Computed values

According to r²SCAN, CdCu4O5 [I4/mmm, tetragonal] has a V/N of 10.2 Å^3/atom.
According to HSE, CdAl7 [Fm-3m] has a V/N of 17.2 Å^3/atom.
According to r2SCAN+rVV10, C2I4O2Pt2 [C2/c, monoclinic] (at 4 GPa) has a V/N of 23.3 Å^3/atom.
According to PET-OMat-S (machine-learned potential), LaRhP [I41md, tetragonal] has a V/N of 20.7 Å^3/atom.
At the GGA-PBEsol level, SrAl2PtO6 [R-3, rhombohedral] shows a V/N of 12.9 Å^3/atom.
According to PET-OMat-S (machine-learned potential), MnFe [R-3m, rhombohedral] has a V/N of 11.1 Å^3/atom.
According to HSE, Ga5PSb4 [I-4, tetragonal] (at 3 GPa) has a V/N of 25.7 Å^3/atom.
At the r²SCAN level, GaAl2BN4 [Imm2] shows a V/N of 10.0 Å^3/atom.